Simulation summary

We ran HSE06 hybrid DFT on Ti_{Si} in chalcopyrite zinc silicon arsenide (25% Ti) and found that its cell length a is 5.642 angstrom, its length of lattice vector c is 11.10 angstrom, its average nearest-neighbor distance at the 4-coordinate dopant site is 2.450 angstrom and its relative change in volume per atom is 2.280 %.
We ran r2SCAN meta-GGA on Cd_{In} in ordered In0.25Ga0.75P [Amm2, No. 38] (1 in 4) and found that its cell length a is 3.907 angstrom, its unit-cell edge length b is 7.876 angstrom, its length of lattice vector c is 11.20 angstrom, its average nearest-neighbor distance at the 4-coordinate dopant site is 2.493 angstrom and its relative change in volume per atom is -0.275 %.
We ran HSE06 hybrid DFT on Te_{Br} (3-fold site) in Rb2PoBr6 [I4/m, No. 87] (1 in 24) and found that its cell length a is 7.776 angstrom, its length of lattice vector c is 11.66 angstrom, its mean shortest interatomic distance from the doping site is 2.900 angstrom and its relative change in volume per atom is 1.626 %.
When Ga2La5 [C2/c, No. 15] is calculated with r2SCAN meta-GGA, the cell length a is 16.62 angstrom, the unit-cell edge length b is 6.006 angstrom, the length of lattice vector c is 8.789 angstrom, the theoretical density is 6.361 g/cm^3, the nearest-neighbor distance averaged over all atoms is 3.170 angstrom and the β (conventional cell) is 96.89 deg.
We ran r2SCAN meta-GGA on Bi substituting for Pt in Ca7CuPt2O12 [C2] (1 in 4) and found that its cell length a is 9.197 angstrom, its unit-cell edge length b is 9.511 angstrom, its length of lattice vector c is 6.516 angstrom, its average nearest-neighbor distance at the 6-coordinate dopant site is 2.107 angstrom and its relative change in volume per atom is 3.179 %.
When InCdSr4Si2 [Pmm2, No. 25] is calculated with r2SCAN meta-GGA, the cell length a is 4.489 angstrom, the unit-cell edge length b is 4.755 angstrom, the length of lattice vector c is 11.98 angstrom, the theoretical density is 4.116 g/cm^3, the nearest-neighbor distance averaged over all atoms is 3.065 angstrom and the average distance from Si to its 2 nearest neighbors is 2.744 angstrom.
When In_{Au} (site 1 of 3) in Au3BaGe [P4/nmm, No. 129] (16.7% In) is calculated with DFT (PBEsol), the cell length a is 6.442 angstrom, the length of lattice vector c is 5.606 angstrom, the mean shortest interatomic distance from the doping site is 2.729 angstrom and the relative change in volume per atom is 3.049 %.
We ran r2SCAN meta-GGA on Ge_{C} (next to 1 Nb and 3 Ta) in NbTa2SiC4 [P3m1, No. 156] (1 in 16) and found that its cell length a is 3.292 angstrom, its length of lattice vector c is 11.46 angstrom, its average nearest-neighbor distance at the 4-coordinate dopant site is 2.543 angstrom and its relative change in volume per atom is 1.994 %.